## surface reaction C5H5* → cyclo[CCHCHCHCH]* + H* over Ir(100)
harmonic transition-state theory on optB88-vdW//rev-vdW-DF2 results
remark: the same calculation in rev-vdW-DF2 missed its lab check on barriers
log₁₀ of the forward rate constant k_f (s⁻¹) at 200 °C: 0.7
log₁₀ of the forward rate constant k_f (s⁻¹) at 300 °C: 2.9
log₁₀ of the forward rate constant k_f (s⁻¹) at 400 °C: 4.5
log10 of the reverse reaction rate per site in s⁻¹ at unit coverages and 300 °C: 7.0

## the reaction AlH3(N(CH3)3)* → AlH2(N(CH3)3)* + H* on Rh(111) precovered with 1.3 hfac per nm², 1.57 nm² cell, hfac: hexafluoroacetylacetonate
harmonic transition-state theory on r²SCAN+rVV10//rev-vdW-DF2 results
remark: the same calculation in rev-vdW-DF2 missed its lab check on clean surfaces' barriers; it may split as it lands; the slab's lower magnetic state isn't used; may be too fast, as any rise to the separated fragments isn't counted
log₁₀ of the forward rate constant k_f (s⁻¹) at 200 °C: 12.7
log₁₀ of the forward rate constant k_f (s⁻¹) at 300 °C: 12.8
log₁₀ of the forward rate constant k_f (s⁻¹) at 400 °C: 12.8

## the reaction (CH3)3CNH2* → CH3C(CH2)(CH3)NH2* + H* on Ru(0001) precovered with 2.5 acac per nm², 1.59 nm² cell, acac: acetylacetonate
harmonic transition-state theory on RPBE//rev-vdW-DF2 results
remark: may be too fast, as any rise to the separated fragments isn't counted; the reactant is unbound in this method, so this means little
log₁₀ of the forward rate constant k_f (s⁻¹) at 200 °C: 11.5
log₁₀ of the forward rate constant k_f (s⁻¹) at 300 °C: 11.6
log₁₀ of the forward rate constant k_f (s⁻¹) at 400 °C: 11.7